DFT results

Calculations on Fr3NbTeS3 in R3m with r²SCAN+rVV10 yield an electron occupation of the 4d subshell per niobium atom of 3.9, an electron occupation of the 5s subshell per tellurium atom of 1.8, a centroid of the occupied Te 5s PDOS (E_VBM = 0) of -9.45 eV, an electron occupation of the 5p subshell per tellurium atom of 4.9, a centroid of the occupied Te 5p PDOS (E_VBM = 0) of -0.58 eV and an electron occupation of the 3p subshell per sulfur atom of 4.8.
With r2SCAN, we obtain for InPaGe₂O₈ in I4̄m2 an electron occupation of the 5s subshell per indium atom of 0.5, a centroid of the occupied In 5s PDOS (E_VBM = 0) of -4.94 eV, an electron occupation of the 5p subshell per indium atom of 0.7, a centroid of the occupied In 5p PDOS (E_VBM = 0) of -3.17 eV, an electron occupation of the 6d subshell per protactinium atom of 1.5 and a centroid of the occupied Pa 6d PDOS (E_VBM = 0) of -3.10 eV.